First-principles data

At the r²SCAN level, the (11-20) facet of Ta2NbWC2 in P3m1 (9.3-Å-thick slab) shows a ⟨dNN⟩ of 2.122 Å, a slab thickness between the outermost nuclei of 7.731 Å and a shortest interatomic distance of 2.039 Å.
According to HSE, the (10-11) surface of Ce2N2Se in P-3m1 (9.1 Å film) has a ⟨dNN⟩ of 2.310 Å, a slab thickness between the outermost nuclei of 7.818 Å and a shortest interatomic distance of 2.026 Å.
According to r²SCAN, the (010) facet of W4Mo2C3 in Cm (13.5-Å-thick slab) has a ⟨dNN⟩ of 2.078 Å, a slab thickness between the outermost nuclei of 12.10 Å and a shortest interatomic distance of 1.992 Å.
At the r²SCAN level, the (110) facet of Hf4NiGe4 in C2/m (6.9-Å-thick slab) shows a ⟨dNN⟩ of 2.548 Å, a slab thickness between the outermost nuclei of 6.863 Å and a shortest interatomic distance of 2.378 Å.
At the r²SCAN level, the (111) facet of Pd6Ag2B in Fm-3m (4.6-Å-thick slab) shows a ⟨dNN⟩ of 2.232 Å, a slab thickness between the outermost nuclei of 2.359 Å and a shortest interatomic distance of 2.052 Å.
At the rVV10 level, a 2D sheet of PtTeSe4 in C2/m (2 layers thick) shows a ⟨dNN⟩ of 2.634 Å, an out-of-plane distance between the outermost atoms of 8.948 Å and a mean layer spacing of 5.704 Å.
At the r²SCAN level, the (110) facet of TaWMoSi6 in I4mm (9.1-Å-thick slab) shows a ⟨dNN⟩ of 2.555 Å, a slab thickness between the outermost nuclei of 6.971 Å and a shortest interatomic distance of 2.487 Å.
At the GGA-PBEsol level, a (100)-oriented slab of RhCo2Pt (thickness ≈ 7 Å, Ni substituted for the outermost Co) shows a ⟨dNN⟩ of 2.517 Å, an out-of-plane distance between the outermost atoms of 5.465 Å and a nearest-neighbor distance between a substituted site and the rest of the film of 2.486 Å.